Simulation summary

Formula	System	Method	Remark	Calculated mean energy of the fourth-lowest majority-spin impurity band in the gap (above the valence band edge) [eV]	Calculated bottom of the fourth-lowest majority-spin impurity band in the gap (above the valence band edge) [eV]	Calculated top of the fourth-lowest majority-spin impurity band in the gap (above the valence band edge) [eV]	Filling of the fourth-lowest majority-spin impurity band in the gap [%]	Share on In of the fourth-lowest majority-spin impurity band in the gap [%]	Share on In's neighbors of the fourth-lowest majority-spin impurity band in the gap [%]
4H-SiC (P63mc) with In on 6.25% of the C sites (3.0×10²¹ cm⁻³)	periodic array of neutral dopants, site beside 4 Si (hexagonal), at the undoped r2SCAN lattice, site symmetry 3m, no spin-orbit coupling	LAK on r²SCAN geometries	not checked against measurements; another form is close in energy, and other methods may prefer it	3.24	2.83	3.72	0.0	32	26